DFT results

optB88-vdW run on Co1 Ge1 Ir1 Mn1 (F-43m) finished: formation energy = -0.18 eV per atom
PBEsol+D3 run on Hg1 K2 P2 Rb2 (R-3m) finished: formation energy = -0.41 eV per atom
SevenNet-l3i5 (machine-learned potential) run on Ag1 Ba2 In2 O6 (C2/m) finished: formation energy = -1.62 eV per atom
r2SCAN meta-GGA run on Au1 In1 Pd1 Zr1 (F-43m) finished: formation energy = -0.65 eV per atom
SOGGA run on Al1 Au2 Zr1 (P63/mmc) finished: formation energy = -0.59 eV per atom
r2SCAN meta-GGA run on C2 Ni1 Tb1 (Amm2) finished: formation energy = -0.50 eV per atom
rev-vdW-DF2 run on Bi2Se2S (R3m) finished: formation energy = -0.41 eV per atom
DFT (PBEsol) run on Ba2Ag3Se2P2 (I4/mmm) finished: formation energy = -0.56 eV per atom
AM05 run on Hf1 Mn4 Sc5 (P4/mmm) (remark: doubtful: it includes the strain energy of another functional's geometry) finished: formation energy = 0.25 eV per atom
DFT (PBEsol) run on Al1 Ga3 In4 P8 (P-4m2) finished: formation energy = -0.30 eV per atom
RPA@r²SCAN run on La1 Rh2 Sc1 Te2 (P-4m2) finished: formation energy = -1.11 eV per atom
DFT-LDA run on Bi1 O8 Sb1 Tl2 (Immm) (remark: doubtful: it includes the strain energy of another functional's geometry) finished: formation energy = -1.21 eV per atom
HSE06 hybrid DFT run on B1 Cu3 S4 (I-42m) finished: formation energy = -0.31 eV per atom
PET-MAD-S 1.6 (machine-learned potential) run on Pd3SnSSe4 (P3m1) (remark: doubtful: it includes the strain energy of another functional's geometry) finished: formation energy = -0.28 eV per atom
DFT (PBEsol) run on As2 B1 Ga1 (P-4m2) finished: formation energy = 0.02 eV per atom
DFT-LDA run on Ni3Fe (P63/mmc) finished: formation energy = -0.05 eV per atom